Simulation summary

Task: estimate the HSE06 ΔSCF on r²SCAN+rVV10 geometries result for a C atom (in C7H12NOZr; bonded to H, 2 C and Zr; one of 5 alike) of the adsorbed product of the step O-Zr(C5H5)(NMe2)2* + H2O → O-Zr(C5H5)(NMe2)(OH)* + HNMe2 (earlier: ZrCp(NMe2)3 binds at O-H and loses NMe2 as HNMe2) on hydroxylated (-111) face of monoclinic-phase ZrO$_2$ bearing 4.5 bridging OH groups per square nanometer (θ = 0.75 nm⁻²) (remark: its lab check passed, but had no case like this; the product may have lower forms).
Answer: C 1s XPS peak position on a binding-energy scale zeroed at the adsorbate-free surface's vacuum level and calibrated with one measured line 289.57 eV

Task: estimate the HSE result for a Zn-on-Ga antisite defect ($\mathrm{Zn_{Ga}}$) in InGaZnO$_4$ (P2/m, No. 10) (ordered-cation model, N↑ − N↓ equivalent to 2 μB at q = +1 and 1 μB at q = 0, q = +1 not in its lowest-energy configuration but a metastable one) (remark: from an extrapolated curve; such values missed their lab check).
Answer: Franck–Condon energy E$_{FC}$ in final charge state +1, from the ground-state geometry of initial charge state 0 0.60 eV and Huang–Rhys factor on the q = +1 potential energy surface, starting from the q = 0 structure 20

Task: estimate the rev-vdW-DF2//r²SCAN+rVV10 result for the reaction O-H* + HfCp2Me2 → O-Hf(C5H5)2Me* + CH4 (HfCp2Me2 = bis(cyclopentadienyl)dimethylhafnium) on amorphous SiO$_2$ with 4.1 OH/nm² (slab cell with a surface area of 1.45 nm²) (remark: not checked against measurements; one patch of a glass that a learned potential made; the slab has a lower form).
Answer: reaction energy from the separated reactants to the adsorbed products -2.57 eV, energy of the separated products relative to the separated reactants -2.42 eV and energy required to desorb the gaseous product 0.15 eV

Q: What does ωB97M-V//ωB97X-D3(BJ) give for electron-impact ion-pair formation of Ge⁺ and I⁻ from gas-phase GeI (remark: not checked against measurements)?
A: The 0 K thermochemical limit for the reaction is 7.51 eV.

Q: What does transition-state theory on rev-vdW-DF2//r²SCAN+rVV10 give for tricarbonyl(trimethylenemethane)ruthenium adsorbed on a full inhibitor layer of acetylacetone (enol) (bound by Hacac → C5H7O2* + ½ H2; 2.7 per nm²), less one molecule per cell, on bare W(110) (1.48 nm² cell, gas at 10 Pa) (remark: not checked against measurements; with estimated vibrations)?
A: The log₁₀ of the equilibrium fractional surface coverage of the undissociated molecule at 250 °C, reactions excluded is 0.0.

Task: estimate the RPBE ΔSCF on r²SCAN+rVV10 geometries result for a surface Ru atom (bonded to 6 Al and 4 Ru, and to N of the adsorbate; 0.2 Å above the adsorbate-free surface's top heavy atom) beside reacted N2O (split into N2 (on Ru) and O (on Al and Ru)) on bare RuAl(110) surface (θ = 1.00 nm⁻²) (remark: its lab check passed, but had no case like this; its calibration, in a metal, may not carry over; other products may be lower).
Answer: BE(Ru 3d5/2) relative to the Fermi edge with single-line experimental calibration 279.15 eV

Q: What does r²SCAN give for a Si dangling bond (backed by two O and one Si) with As in place of the Si near the interface of SiO2 on Si(110) (at a depth of 1.4 Å in amorphous SiO$_2$ from interface 1) (remark: one site in one model; not checked against measurements)?
A: The passivation reaction energy (negative if exothermic) exchanging atoms with grey As and Si (Fermi level at mid-gap of Si) is 1.28 eV.

Task: estimate the ωB97M-V//ωB97X-D3(BJ) result for dissociative electron ionisation of isolated InH$_2$(AsH$_3$) (products: InH$_2$, AsH$_3$⁺, 2 e⁻) (remark: not checked against measurements).
Answer: 0 K thermochemical limit for the reaction 9.94 eV

Task: estimate the PBE0-D3(BJ)//ωB97X-D3(BJ) result for the gas-phase dissociation GaH(OtBu) → Ga(OtBu) + H (remark: not checked against measurements).
Answer: BDE(0 K) 1.05 eV

Q: What does harmonic transition-state theory on optB88-vdW//rev-vdW-DF2 give for the elementary step CH$_3$CHCH$_2$* → CH$_3$CCH$_2$* + H* on the Ni-terminated (100) surface of δ-Ni$_2$Si (axes b < a < c) (remark: the same calculation in rev-vdW-DF2 missed its lab check on barriers)?
A: The log10 k$_{fwd}$ (s⁻¹) at 200 °C is 2.6, the log10 k$_{fwd}$ (s⁻¹) at 300 °C is 4.4, the log10 k$_{fwd}$ (s⁻¹) at 400 °C is 5.6, the 300 °C reverse rate constant per site at unit coverages, log10(k/s⁻¹) is 9.5 and the log10 of the reactive uptake coefficient per gas-surface collision at T = 300 °C is -1.1.

Task: estimate the ωB97M(2)//PBE0-D3(BJ) result for the gas-phase reaction P(nPr)3 → P(nPr)2 + nPr.
Answer: bond strength as the dissociation enthalpy at T = 298 K 305.5 kJ/mol

Task: estimate the LDA on r²SCAN+rVV10 geometries result for a free-standing (0001) film of 6 cation layers cut from wurtzite (P63mc) GaN (2×2 cell, with 3 × (Cl⁻ added on the positive face and H⁺ added on the negative face) per 35 Å² cell) (remark: not checked against measurements; sensitive to the arrangement of H).
Answer: vacuum level difference between the polar faces (positive minus negative) 3.57 eV

Task: estimate the PBEsol with a finer k-mesh on r²SCAN+rVV10 geometries result for a shorted capacitor of tetragonal (P4mm) BaTiO3 (001) between SrO-ended SrRuO3(001) electrodes (17 cation planes thick, ending in TiO2, at -1% biaxial strain, cubic perovskite SrRuO3 strained to fit the film, abrupt single-domain model) (remark: the same calculation in HSE06 missed its lab check; sensitive to spin; a band edge is near the Fermi level in r2SCAN+rVV10, so carriers may spill into the film).
Answer: Φ$_n$ (P pointing away from the interface) 0.96 eV, φ$_{Bn}$ at the interface where P points from the film into the electrode 0.07 eV, hole SBH at the interface on the tail side of the polarization vector 0.86 eV and p-type SBH (polarization into the interface) 1.75 eV

Task: estimate the ωB97M-V without VV10//ωB97X-D3(BJ) result for gaseous WO2Cl (name: chlorodioxotungsten).
Answer: net dipole moment 2.38 D

Task: estimate the LAK on r²SCAN geometries result for an In atom (neighbours O at 2.11, 2.12, 2.13 and 2.23 Å; nearest metal Ga at 3.09 Å; 1.96 Å from the defect) with the most spin in its sphere at an O vacancy (charge +1; the missing O was bonded to 1 In, 2 Ga and 1 Zn; nearest metals In at 2.0 Å, Ga at 2.0 Å, Zn at 2.5 Å, Ga at 2.5 Å and Ga at 3.5 Å) in amorphous 3:2:1 indium-gallium-zinc oxide (remark: a learned potential made the glass; this form is never the stable one in HSE06).
Answer: local s spin magnetization inside the PAW sphere 0.058 electrons, p component of the local spin magnetization in the PAW sphere 0.078 electrons and net spin of d character in the atom's projector augmented-wave sphere 0.009 electrons

Q: What does scalar-relativistic ωB97M-V give for a pair of neutral Br and Te atoms in vacuum (pair energy minus the sum of the isolated-atom energies, lowest state found) (remark: not checked against measurements)?
A: The pair potential V(r) at r = 0.3 Å is 10715.8 eV, the pair potential V(r) at r = 0.35 Å is 7306.5 eV, the pair potential V(r) at r = 0.4 Å is 5112.5 eV, the pair potential V(r) at r = 0.45 Å is 3606.5 eV, the pair potential V(r) at r = 0.5 Å is 2629.4 eV and the pair potential V(r) at r = 0.6 Å is 1507.3 eV.

Q: What does scalar-relativistic r²SCAN give for a pair of neutral Mn and Fe atoms in vacuum (different orbitals for different spins, lowest state found)?
A: The N$_α$ − N$_β$ at R = 0.3 Å is 1, the N$_α$ − N$_β$ at R = 0.35 Å is 1, the N$_α$ − N$_β$ at R = 0.4 Å is 1, the N$_α$ − N$_β$ at R = 0.45 Å is 1, the N$_α$ − N$_β$ at R = 0.5 Å is 1 and the N$_α$ − N$_β$ at R = 0.6 Å is 3.

Q: What does r²SCAN ΔSCF on r²SCAN+rVV10 geometries give for a surface Al atom (bonded to F and 3 O, and to C of the adsorbate; 1.5 Å below the adsorbate-free surface's top heavy atom) beside intact adsorbed GaMe3 on amorphous Al2O3 with 7.2 F per nm² (coverage 0.90 per nm²) (remark: its lab check passed, but had no case like this; one small patch, and a learned potential made the glass; the surface is metastable, as it has a lower form; at best metastable, as a reacted form is lower; a bond of the surface opens)?
A: The aluminum 2p3/2 core-electron binding energy shift (ΔCEBE) from the same level in the substrate is 0.75 eV, the initial-state part of BE(Al 2p3/2) − BE(substrate Al 2p3/2) is 0.80 eV and the screening component of the substrate-referenced aluminum 2p3/2 binding-energy shift is -0.05 eV.

Q: What does transition-state theory on r²SCAN+rVV10 give for the reaction O-H* + Ru(acac)2(CO)2 → O-Ru(acac)(CO)2* + Hacac (Ru(acac)2(CO)2 = bis(acetylacetonato)dicarbonylruthenium) on OH- and NH-terminated β-Si$_3$N$_4$(0001) (6.0 OH/nm², 6.0 NH/nm²) (cell footprint 1.50 nm², gas pressure set to 10 Pa) (remark: this method missed its lab check on sticking probabilities; the saddle may be that of another motion; the slab has a lower form)?
A: The common logarithm of the net per-site reaction rate in s⁻¹ at 150 °C, competition from other reactions ignored is -7.4, the common logarithm of the net per-site reaction rate in s⁻¹ at 250 °C, competition from other reactions ignored is -6.0, the common logarithm of the net per-site reaction rate in s⁻¹ at 350 °C, competition from other reactions ignored is -5.4 and the common logarithm of the net per-site reaction rate in s⁻¹ at 450 °C, competition from other reactions ignored is -5.0.

Task: estimate the LC-ωPBE-D3(BJ)/SMD//B3LYP-D4 result for the aqueous reaction with reactants H$_2$O$_2$ and Si(OH)$_3$(SiH$_2$OH) and products H$_2$O and Si(OH)$_3$(OSiH$_2$OH) (1 M in pure H2O, no dissociation, no explicit solvent waters) (remark: checked against only a few measurements).
Answer: reaction free energy at 25 °C -570.2 kJ/mol

Task: estimate the scalar-relativistic Hartree-Fock result for a pair of neutral Pd and W atoms in vacuum (pair energy minus the sum of the isolated-atom energies, lowest state found) (remark: not checked against measurements).
Answer: pair potential V(r) at r = 0.4 Å 7672.6 eV, pair potential V(r) at r = 0.45 Å 5306.7 eV, pair potential V(r) at r = 0.5 Å 3743.6 eV, pair potential V(r) at r = 0.6 Å 2012.0 eV, pair potential V(r) at r = 0.7 Å 1150.1 eV and pair potential V(r) at r = 0.8 Å 670.2 eV

Task: estimate the CCSD(T) with measured sublimation enthalpies result for the reaction Ru(chd)(CO)3(g) + 3 O3(g) → Ru(s) + C6H6(g) + 3 CO2(g) + H2(g) + 3 O2(g) (chd: 1,3-cyclohexadiene).
Answer: reaction enthalpy at 298 K -11.58 eV

Q: What does HSE give for the complex formed by F on the C site and a Si monovacancy ($\mathrm{F_{C}}$–$\mathrm{V_{Si}}$) in 4H-SiC (4H polytype, charge +1, spin 1, on the hexagonal site of Si and the quasi-cubic site of C, about Cs symmetry, nucleus: Si with 4 C at 1.83 to 1.91 Å, 1.83 Å from the atom with the most spin, mean of 2 alike, the higher in isotropic coupling's size of 2 such) (remark: the isotropic part lacks core polarization)?
A: The weakest principal silicon-29 hyperfine coupling is 12.7 MHz, the intermediate-magnitude principal value of the ²⁹Si hyperfine tensor is 12.9 MHz and the ²⁹Si HF tensor principal value A$_{ii}$ (largest in magnitude) is 13.1 MHz.

Task: estimate the RPBE result for the Σ61 (954)[-111] symmetric tilt grain boundary in fcc Al (remark: not checked against measurements).
Answer: ideal work of separation 1.27 J/m^2

Task: estimate the ωB97M-V/C-PCM//B3LYP-D4 result for the aqueous cleavage of the Si-N bond of SiF3-NH2 (a cluster model of silicon nitride) by HF (3 further explicit waters, etchant at 1 mol/L, associative path) (remark: this method missed its lab check; the change with temperature is unreliable; ωB97M-V's Si-N barriers are far below those from measured etch rates).
Answer: decadic logarithm of the Eyring–Polanyi rate per bond in s⁻¹ at 80 °C with etchant at 1 mol dm⁻³ 1.6

Task: estimate the r²SCAN ΔSCF result for a Ga atom (neighbours O at 1.82, 1.84 and 1.94 Å; H at 1.56 Å; nearest metal In at 3.05 Å; 1.56 Å from the defect) at interstitial H (charge -1; as H on metal; nearest metals Ga at 1.6 Å, Ga at 2.1 Å, Ga at 3.1 Å, In at 3.2 Å and In at 3.2 Å) in amorphous 3:1:1 indium-gallium-zinc oxide (remark: not checked against measurements; a learned potential made the glass; usually not the lowest form at this charge; without the cell's charged background, about 0.2 eV higher per unit of positive charge).
Answer: Ga 2p core-level binding energy shift relative to the Ga average in the defect-free film -0.73 eV

Q: What does r²SCAN give for Ru on the Hf site ($\mathrm{Ru_{Hf}}$) in monoclinic HfO$_2$ (remark: the spin is unsure)?
A: The N$_{unpaired}$ (q = -4) is 0.0, the μ_Ru in the PAW sphere at defect charge state q = +3 is 0.74 μB, the μ_Ru in the PAW sphere at defect charge state q = +2 is 1.36 μB, the μ_Ru in the PAW sphere at defect charge state q = +1 is 2.14 μB, the μ_Ru in the PAW sphere at defect charge state q = 0 is 1.57 μB and the μ_Ru in the PAW sphere at defect charge state q = -1 is 0.88 μB.

Task: estimate the ωB97M-V//ωB97X-D3(BJ) result for the gas-phase ligand exchange MoO2I2 + SiH(CH3)3 → MoH(O)2I + SiI(CH3)3 (remark: not checked against measurements).
Answer: enthalpic barrier at 298 K from infinitely separated reactants along the singlet reaction path 78.8 kJ/mol

Task: estimate the HSE06 + transition-state theory with a kT/h prefactor result for an O vacancy near the interface of the (001) face of monoclinic HfO$_2$ on amorphous SiO$_2$ (6.0 Å into the amorphous SiO2 from interface 1, total charge +1, reaction: Si-H-Si → Si-Si + H on a nearby anion) (remark: one path at one site in one model; not checked against measurements).
Answer: log10 of the zero-point-energy-corrected forward reaction frequency in Hz (s⁻¹) at 125 °C -11.3, log10 of the zero-point-energy-corrected forward reaction frequency in Hz (s⁻¹) at 400 °C -1.2, log10 of the backward rate constant in s⁻¹, including ZPE correction, at 125 °C -3.3 and log10 of the backward rate constant in s⁻¹, including ZPE correction, at 400 °C 3.6

Q: What does GGA-PBEsol give for AlN (wurtzite), Lu content 16.7% of cation sites (zero stress, single Al$_{40}$Lu$_8$N$_{48}$ SQS, monodomain state) (remark: not checked against measurements)?
A: The C$_{11}$ is 314 GPa, the C$_{12}$ is 138 GPa, the C$_{13}$ is 120 GPa, the C$_{33}$ is 266 GPa and the C$_{44}$ is 95 GPa.

Task: estimate the r²SCAN + Landauer transport result for the asymmetric 61° grain boundary (-7 -1 2)/(-5 3 2) in MnP-type RhSi (remark: this method missed its lab check on pure metals' clean boundaries; a lower structure may exist; sensitive to the cell, as the crystal has few channels).
Answer: specific resistance 10.0 fΩ m², mean electron reflectance with the (-7 -1 2) grain as the incident side 61.0 %, mean electron reflectance with the (-5 3 2) grain as the incident side 75.1 % and G/A (Landauer) 0.06777 ×10¹⁵ S/m²

Task: estimate the optB88-vdW//rev-vdW-DF2 result for the dissociation of adsorbed BHCl into adsorbed BH and Cl on Mo(110) (remark: the same calculation in rev-vdW-DF2 missed its lab check).
Answer: activation barrier relative to the adsorbed reactant 0.31 eV